First-principles data

Task: estimate the DFT-LDA result for a two-dimensional structure of InCl (indium chloride) (in the InBr lattice).
Answer: hole effective mass (harmonic mean over directions) 0.602 mₑ

Q: What does PW91 give for Cd2 S1 Te1 (#8)?
A: The hole effective mass (harmonic mean over directions) is 0.173 mₑ.

Task: estimate the GFN1-xTB (tight binding) result for Mo1 S1 Se1 (#8) ((100) in-plane biaxial strain of -1.2%) (remark: doubtful).
Answer: hole effective mass (harmonic mean over directions) 1.730 mₑ

Task: estimate the PBE+U result for Li2CrO4 (lithium chromium oxide) (#63).
Answer: hole effective mass (harmonic mean over directions) 1.967 mₑ

Q: What does GLLB-SC give for berndtite (SnS2) (#164) ((0001) in-plane biaxial strain of +1.6%)?
A: The hole effective mass (harmonic mean over directions) is 0.522 mₑ.

Q: What does DFT-LDA give for Ge2 S5 Sb1 Sc1 (#156)?
A: The hole effective mass (harmonic mean over directions) is 0.495 mₑ.

Q: What does DFT (PBE) give for Ge1 Li2 O6 Te1 (#146) ((0001) in-plane biaxial strain of +1%)?
A: The hole effective mass (harmonic mean over directions) is 2.270 mₑ, the strain energy per atom is 1.381 meV per atom and the average of the two in-plane principal stresses (tension taken as positive) is 2.614 GPa.

Q: What does mBJ give for NaLiY2Te4 (sodium lithium yttrium telluride) (#8)?
A: The hole effective mass (harmonic mean over directions) is 0.385 mₑ.

Q: What does DFT-LDA give for MgZnTe2 (magnesium zinc telluride) (#156) ((0001) in-plane biaxial strain of -1.2%)?
A: The hole effective mass (harmonic mean over directions) is 0.303 mₑ, the strain energy per atom is 2.234 meV per atom and the average of the two in-plane principal stresses (tension taken as positive) is -1.008 GPa.

Q: What does DFT (PBE) give for MgScTe2I (P2/m) (remark: doubtful: the gap is so narrow that the bands may be inverted)?
A: The hole effective mass (harmonic mean over directions) is 0.369 mₑ.

Q: What does DFT (PBE) give for Ba2SrZr3O9 (barium strontium zirconium oxide) (#123) (remark: doubtful)?
A: The hole effective mass (harmonic mean over directions) is 1.280 mₑ.

Task: estimate the DFT (PBE) result for vacancy-ordered double perovskite Rb2TeCl6 ((001) in-plane biaxial strain of -3.6%).
Answer: hole effective mass (harmonic mean over directions) 1.750 mₑ, strain energy per atom 5.655 meV per atom and average of the two in-plane principal stresses (tension taken as positive) -0.767 GPa

Task: estimate the DFT (PBEsol) result for ScInN2 (C2/m).
Answer: hole effective mass (harmonic mean over directions) 0.519 mₑ

Q: What does DFT (PBEsol) give for Sc4In3YN8 (Pm) (+0.8% biaxial strain in the (001) plane) (remark: doubtful)?
A: The hole effective mass (harmonic mean over directions) is 0.587 mₑ.

Q: What does PBE+U give for ZrHf3O8 (zirconium hafnium oxide) (#71)?
A: The hole effective mass (harmonic mean over directions) is 2.268 mₑ.

Task: estimate the DFT (PBEsol) result for ScAl4GaN6 (scandium aluminum gallium nitride) (#156).
Answer: hole effective mass (harmonic mean over directions) 0.867 mₑ

Q: What does DFT (PBE) give for ScZnInO4 (scandium zinc indium oxide) (#160)?
A: The hole effective mass (harmonic mean over directions) is 2.275 mₑ, the GH is 44.51 GPa, the E_Hill is 120.9 GPa, the second-order elastic constant C11 is 219.7 GPa and the second-order elastic constant C12 is 144.1 GPa.

Task: estimate the DFT-LDA result for ZrGeO4 (Pmn21) (+3% biaxial strain in the (100) plane).
Answer: hole effective mass (harmonic mean over directions) 1.984 mₑ

Task: estimate the DFT (PBE) result for LaLuO3 (P3m1) (remark: doubtful).
Answer: hole effective mass (harmonic mean over directions) 2.201 mₑ

Task: estimate the DFT (PBEsol) result for GaAl2As3 (gallium aluminum arsenide) (#44) (uniaxial strain ∥ [100]: -1.2%).
Answer: hole effective mass (harmonic mean over directions) 0.183 mₑ, strain energy per atom 1.135 meV per atom and longitudinal stress in uniaxial tension (+) or compression (−) -1.316 GPa

Task: estimate the GLLB-SC result for Ta2O5 (tantalum oxide) (#65) (+2% biaxial (100) strain at constant perpendicular cell length) (remark: doubtful).
Answer: hole effective mass (harmonic mean over directions) 2.475 mₑ

Task: estimate the r2SCAN meta-GGA result for CdP2 (cadmium phosphide) (#98) (shear strain of +3% between the [110] and [001] directions).
Answer: hole effective mass (harmonic mean over directions) 0.541 mₑ, strain energy per atom 2.645 meV per atom and shear stress τ 1.256 GPa

Q: What does DFT (PBE) give for LuAlO3 (C2/m) (remark: doubtful)?
A: The hole effective mass (harmonic mean over directions) is 1.206 mₑ.

Q: What does PBE+D3(BJ) give for WMoSe4 (P-6m2) (-1.2% biaxial strain in the (0001) plane)?
A: The hole effective mass (harmonic mean over directions) is 0.968 mₑ, the strain energy per atom is 4.294 meV per atom and the average of the two in-plane principal stresses (tension taken as positive) is -2.853 GPa.

Q: What does AM05 give for high quartz (SiO2) (under uniaxial strain of +1.5% in the [1-100] direction, other dimensions fixed) (remark: doubtful)?
A: The hole effective mass (harmonic mean over directions) is 2.510 mₑ.

Task: estimate the DFT (PBEsol) result for Li3PS4 (I-42m) (-2% uniaxial strain along [110]) (remark: doubtful).
Answer: hole effective mass (harmonic mean over directions) 1.394 mₑ

Q: What does DFT (PBEsol) give for BaCaTi2O6 (barium calcium titanium oxide) (#123) (remark: doubtful)?
A: The hole effective mass (harmonic mean over directions) is 1.128 mₑ.

Task: estimate the r²SCAN+rVV10 result for Mg4 S1 Se1 Te2 (#39) (remark: doubtful).
Answer: hole effective mass (harmonic mean over directions) 0.723 mₑ

Q: What does r2SCAN meta-GGA give for Na2LiS3 (sodium lithium sulfide) (#38) ((001) in-plane biaxial strain of -1%)?
A: The hole effective mass (harmonic mean over directions) is 0.880 mₑ.

Task: estimate the GLLB-SC result for Ga3AlN4 (gallium aluminum nitride) (#38) (at p = 1.5 GPa).
Answer: hole effective mass (harmonic mean over directions) 0.493 mₑ

Q: What does DFT (PBEsol) give for HfZr2O6 (hafnium zirconium oxide) (#139) (at p = 12 GPa) (remark: doubtful)?
A: The hole effective mass (harmonic mean over directions) is 0.699 mₑ.

Q: What does DFT-LDA give for As1 Mn2 Na2 Sb1 (#99) (remark: doubtful: the gap is so narrow that the bands may be inverted)?
A: The hole effective mass (harmonic mean over directions) is 0.390 mₑ.